First-principles data

Si5C [P-3m1], V_Si[0] center (site 2 of 5), 36-atom cell, Si-rich / MS2 (remark: doubtful: it includes the strain energy of another functional's geometry) / defect formation enthalpy ΔHf: 2.79 eV
ordered HfS1.6Se0.4 [C2/m] / rVV10 / direction-averaged hole mass mh (harmonic mean): 0.708 m₀ / G_Hill: 24.70 GPa / Hill Young's modulus EH: 60.92 GPa / Poisson's ratio (Voigt–Reuss–Hill average): 0.233
Au5Cu [P-62m], O_i[0] center, 36-atom cell, Cu-rich / MACE-MPA-0 (machine-learned potential) / defect formation enthalpy ΔHf: 0.59 eV
MgLaSn [P63/mmc], V_Mg[0] center, 36-atom cell / HSE06 / N(E) within ~0.4 eV of EF: 0.268 states/eV per atom
D019 Ti3In, Zn_In center, 1 in 6 / HSE12s / N(E) within ~0.4 eV of EF: 0.802 states/eV per atom
CoPt2Ni2 [R3m], neutral Pt vacancy (next to 3 Ni and 9 Pt), 35-atom cell, from the pure elements / MACE-MPA-0 (machine-learned potential) / defect formation enthalpy ΔHf: 1.12 eV
CsYbS2 [R-3m] / HSE12s (remark: 4f levels left out) / computed Eg (direct): 3.738 eV
LaYZn2In2 [P-3m1], (11-20) surface, 4.6 Å film / AM05 / workfunction: 3.27 eV
stillwellite-type strontium borophosphate, V_O[0] center (next to 1 P), 24-atom cell, from the pure elements / MACE-MPA-0 (machine-learned potential) / defect formation enthalpy ΔHf: 4.54 eV
Cu4O3 [I41/amd], Be_Cu center (4-fold site), 6.25% Be / r2SCAN / N(E) within ~0.4 eV of EF: 0.134 states/eV per atom / spin polarisation of the electronic states near the Fermi level: -16.85 % / M_tot per cell: 6.919 Bohr magnetons / maximum spin magnetic moment on a single atom: 0.628 Bohr magnetons
CaTi2O4 [Cmcm], Na substituting for Ti, 12.5% Na / r2SCAN / N(E) within ~0.4 eV of EF: 0.300 states/eV per atom
TaMoReS6, V_S[0] center (next to 1 Re and 2 Ta) in a sheet, 27-atom cell / HSEsol / CBM depth below vacuum: 4.64 eV
MgPbSnSe3 [P3m1], (11-20) surface, 8.3 Å film / WC / computed energy band gap: 1.28 eV
HfGa2(0 1 0) surface [Cmmm], 12.7 Å film / r2SCAN / average nearest-neighbour interatomic distance: 2.763 Å / slab thickness d between the centres of the outermost atoms: 10.83 Å / shortest interatomic distance: 2.718 Å
Mg5AgSn4 [P4/mmm], neutral H interstitial, 40-atom cell, from the pure elements / r2SCAN / defect formation enthalpy ΔHf: 0.62 eV
ordered Sn2HgS1.5Te1.5 [Pm] / PBE0-1/3 / strong-absorption edge at α = 10 × 10⁴ cm⁻¹: 2.337 eV / power reflection coefficient at 589 nm: 41.87 % / 589 nm refractive index: 4.666 / optical extinction coefficient at a wavelength of 589 nm: 0.063 / 193 nm refractive index: 1.317 / optical extinction coefficient at a wavelength of 193 nm: 2.077
KAgF6 [R-3m], Au_Ag center, 1 in 4 / r2SCAN / substitution energy E_sub: -1.38 eV
HfCo5 [F-43m] / vdW-DF / N(E) within ~0.4 eV of EF: 1.372 states/eV per atom / spin polarisation of the electronic states near the Fermi level: -67.10 % / maximum spin magnetic moment on a single atom: 1.569 Bohr magnetons
TiTaC2 [R-3m] / r2SCAN+SOC / N(E) within ~0.4 eV of EF: 0.266 states/eV per atom
Mg8SiGe3 [Pm-3m], neutral Ge interstitial, 24-atom cell, from the pure elements / r2SCAN / defect formation enthalpy ΔHf: 2.26 eV
Cs2TlSb(0 1 0) surface [P21/m], 4.7 Å film / PET-MAD-S 1.6 (machine-learned potential) / E_surf: 0.20 J m⁻²
Cd4O2TeSe [I-4] / MACE-MPA-0 (machine-learned potential) / transverse wave speed cT in a polycrystalline solid: 1.567 km s⁻¹ / Debye temperature derived from elastic moduli: 184.1 K
TaSSe, V_S[0] center in a sheet, 36-atom cell / optB88-vdW (remark: doubtful) / workfunction: 5.70 eV
Sn2SiGe3 [I-4m2], neutral Ge-on-Sn antisite, 30-atom cell, from the pure elements / r2SCAN / defect formation enthalpy ΔHf: -0.06 eV
Ba2Sr3Ca [Amm2] / BEEF-vdW / V/N: 55.9 Å³/atom
Ge4RuP4 [P1] / rev-vdW-DF2 / computed widest gap in the density of states around EF: 0.824 eV / computed energy gap between occupied and unoccupied states: 0.824 eV
SnPtO4 [C2/m], sheet, 2 layers / HSE06+D3 / cleavage energy: 0.40 J m⁻²
VW2CN2(11-20) surface [P-6m2], 8.5 Å film / r2SCAN / workfunction: 4.74 eV
ordered Hf0.5Ti1.5Mn(1 0 1) surface [P4/mmm], 8.6 Å film / r2SCAN (remark: doubtful) / E_surf: 1.62 J m⁻²
USiS(1 0 0) surface [P4/nmm], 3.7 Å film / r2SCAN+SOC / net spin moment: 0.85 μB per atom
Ir3Ni(1 1 0) surface [Pmmm], 4.4 Å film / LDA (remark: doubtful: it includes the strain energy of another functional's geometry) / E_surf: 3.21 J m⁻²
ScCuSeS [Cm] / r2SCAN+D3(BJ)-ATM / low-frequency dielectric constant: 18.6